With r²SCAN, we obtain for La2AuSi (Amm2) a nearest neighbours (Au–Si) of 2.81 Å, a nearest neighbours (La–Au) of 3.19 Å and a nearest neighbours (La–Si) of 3.19 Å.
With r²SCAN, we obtain for Rb2BaOs2O7 (I4/mmm) a nearest neighbours (Os–O) of 1.86 Å, a nearest neighbours (Ba–O) of 2.79 Å and a nearest neighbours (Rb–O) of 2.81 Å.
Calculations on CaLa2Pd (Pnma) with r²SCAN yield a nearest neighbours (La–Pd) of 2.95 Å and a nearest neighbours (Ca–Pd) of 3.03 Å.
With r²SCAN, we obtain for Ba3Rh2HfO9 (P-3m1) a nearest neighbours (Rh–O) of 2.00 Å, a nearest neighbours (Hf–O) of 2.07 Å and a nearest neighbours (Ba–O) of 2.81 Å.
Calculations on YGe3 (Cmcm) with r²SCAN yield a nearest neighbours (Ge–Ge) of 2.47 Å and a nearest neighbours (Y–Ge) of 2.97 Å.
With r²SCAN, we obtain for Li2HoIO6 (R-3) a nearest neighbours (I–O) of 1.88 Å, a nearest neighbours (Li–O) of 1.96 Å and a nearest neighbours (Ho–O) of 2.25 Å.
Calculations on Y3RuIn3Sn2 (P-62m) with r²SCAN yield a nearest neighbours (Ru–In) of 2.82 Å, a nearest neighbours (Y–Ru) of 2.94 Å and a nearest neighbours (In–Sn) of 2.97 Å.
Calculations on Y2V3Ge4 (P2_1/c) with r²SCAN yield a nearest neighbours (V–Ge) of 2.52 Å and a nearest neighbours (Y–Ge) of 2.84 Å.
Calculations on Pd3CuZn2 (Cmmm) with r²SCAN yield a nearest neighbours (Pd–Cu) of 2.59 Å and a nearest neighbours (Pd–Zn) of 2.60 Å.
Calculations on Fr2VSeS2 (C2/m) with r²SCAN+rVV10 yield a nearest neighbours (V–S) of 2.14 Å, a nearest neighbours (V–Se) of 2.28 Å and a nearest neighbours (Fr–S) of 3.56 Å.
With r²SCAN+rVV10, we obtain for Cs2CuI3 (C2/c) a nearest neighbours (Cu–I) of 2.52 Å and a nearest neighbours (Cs–I) of 3.77 Å.
Calculations on TaMo10 (C2/m) with r²SCAN yield a nearest neighbours (Mo–Mo) of 2.71 Å and a nearest neighbours (Ta–Mo) of 2.75 Å.
Calculations on Mg2ZrTaN4 (P2/m) with r²SCAN yield a nearest neighbours (Ta–N) of 2.14 Å, a nearest neighbours (Mg–N) of 2.21 Å and a nearest neighbours (Zr–N) of 2.22 Å.
With r²SCAN, we obtain for KCuMnSe3 (P2_1/m) a nearest neighbours (Cu–Se) of 2.42 Å, a nearest neighbours (Mn–Se) of 2.52 Å and a nearest neighbours (K–Se) of 3.33 Å.
With r²SCAN+rVV10, we obtain for C16H16ClNO3S (P21) a nearest neighbours (C–H) of 1.08 Å, a nearest neighbours (C–O) of 1.21 Å, a nearest neighbours (C–C) of 1.34 Å, a nearest neighbours (C–N) of 1.46 Å, a nearest neighbours (C–Cl) of 1.74 Å and a nearest neighbours (C–S) of 1.80 Å.
With r²SCAN+rVV10, we obtain for C6H6N4O4 (P-1) a nearest neighbours (H–N) of 1.01 Å, a nearest neighbours (C–H) of 1.08 Å, a nearest neighbours (O–N) of 1.24 Å and a nearest neighbours (C–N) of 1.33 Å.
Calculations on TlPbVCl6 (P312) with r²SCAN+U+rVV10 yield a nearest neighbours (V–Cl) of 2.40 Å, a nearest neighbours (Pb–Cl) of 2.87 Å and a nearest neighbours (Tl–Cl) of 3.14 Å.
With r²SCAN+U, we obtain for La2NiPtO6 (C2/m) a nearest neighbours (Pt–O) of 2.02 Å, a nearest neighbours (Ni–O) of 2.04 Å and a nearest neighbours (La–O) of 2.37 Å.
Calculations on Na2LiRhH6 (P-3m1) with r²SCAN yield a nearest neighbours (Rh–H) of 1.66 Å, a nearest neighbours (Li–H) of 2.00 Å and a nearest neighbours (Na–H) of 2.38 Å.
Calculations on Y3Cu4Ge2Si2 (Immm) with r²SCAN yield a nearest neighbours (Cu–Si) of 2.48 Å, a nearest neighbours (Ge–Ge) of 2.52 Å, a nearest neighbours (Y–Ge) of 2.89 Å and a nearest neighbours (Y–Si) of 2.96 Å.
Calculations on V3AuC (Pm-3m) with r²SCAN yield a nearest neighbours (V–C) of 2.01 Å and a nearest neighbours (V–Au) of 2.84 Å.
Calculations on La2YCuTe5 (Cmc2_1) with r²SCAN+rVV10 yield a nearest neighbours (Cu–Te) of 2.60 Å, a nearest neighbours (Y–Te) of 2.92 Å and a nearest neighbours (La–Te) of 3.22 Å.
Calculations on Sr6Cr9O2S22 (R-3) with r²SCAN yield a nearest neighbours (Cr–O) of 1.70 Å, a nearest neighbours (S–S) of 2.09 Å, a nearest neighbours (Cr–S) of 2.13 Å and a nearest neighbours (Sr–O) of 2.66 Å.
Calculations on C10H10Cl4MnN2 (C2/c) with r²SCAN+rVV10 yield a nearest neighbours (N–H) of 1.03 Å, a nearest neighbours (H–C) of 1.08 Å, a nearest neighbours (C–C) of 1.38 Å, a nearest neighbours (H–Cl) of 2.38 Å and a nearest neighbours (Mn–Cl) of 2.48 Å.
With r²SCAN, we obtain for Sc4Rh2Zn (R-3m) a nearest neighbours (Sc–Rh) of 2.73 Å and a nearest neighbours (Sc–Zn) of 2.84 Å.
Calculations on Ba2CdBr6 (P2_1/c) with r²SCAN+rVV10 yield a nearest neighbours (Cd–Br) of 2.71 Å and a nearest neighbours (Ba–Br) of 3.25 Å.
With r²SCAN, we obtain for Tm2Al3Si2 (C2/m) a nearest neighbours (Si–Si) of 2.36 Å, a nearest neighbours (Al–Si) of 2.58 Å and a nearest neighbours (Tm–Si) of 2.84 Å.
With r²SCAN, we obtain for ScNiP2 (P4/nmm) a nearest neighbours (Ni–P) of 2.24 Å, a nearest neighbours (P–P) of 2.55 Å and a nearest neighbours (Sc–P) of 2.73 Å.
Calculations on C15H11Br2CuN2O (P-1) with r²SCAN+rVV10 yield a nearest neighbours (H–C) of 1.08 Å, a nearest neighbours (C–O) of 1.23 Å, a nearest neighbours (N–C) of 1.30 Å, a nearest neighbours (C–C) of 1.38 Å, a nearest neighbours (C–Br) of 1.90 Å and a nearest neighbours (N–Cu) of 1.92 Å.
Calculations on T1-phase sodium niobate with r²SCAN yield a nearest neighbours (Nb–O) of 1.98 Å and a nearest neighbours (Na–O) of 2.37 Å.
With r²SCAN, we obtain for CaMnZr2N4 (Cmcm) a nearest neighbours (Mn–N) of 1.95 Å, a nearest neighbours (Zr–N) of 2.12 Å and a nearest neighbours (Ca–N) of 2.45 Å.
Calculations on RbNaAgCl3 (P2_1/m) with r²SCAN+rVV10 yield a nearest neighbours (Ag–Cl) of 2.54 Å, a nearest neighbours (Na–Cl) of 2.69 Å and a nearest neighbours (Rb–Cl) of 3.19 Å.